First-principles data

According to transition-state theory with Eckart tunneling on PW6B95-D3(BJ)//ωB97X-D3(BJ), the reaction of WCl5 with CH3OH to form W(CH3O)Cl4 and HCl in the gas phase (remark: the same calculation in ωB97M-V missed its lab check on rates; overstated, as the saddle lies below the reactants; strong spin-orbit coupling is left out) has a log10 of the rate constant in cm³ molecule⁻¹ s⁻¹ (100 °C, high-pressure limit) of -13.7, a log10 of the rate constant in cm³ molecule⁻¹ s⁻¹ (200 °C, high-pressure limit) of -13.7, a log10 of the rate constant in cm³ molecule⁻¹ s⁻¹ (300 °C, high-pressure limit) of -13.7 and a log10 of the rate constant in cm³ molecule⁻¹ s⁻¹ (400 °C, high-pressure limit) of -13.7.
According to rev-vdW-DF2, surface reaction Ru(CH3C(CH)C(CH2)CH3)(CO)3* = Ru(CO)3* + CH3C(CH)C(CH2)CH3* at Ru(10-15) (remark: this method puts whole depositions too far uphill) has a reaction energy (each species adsorbed separately) of -0.06 eV.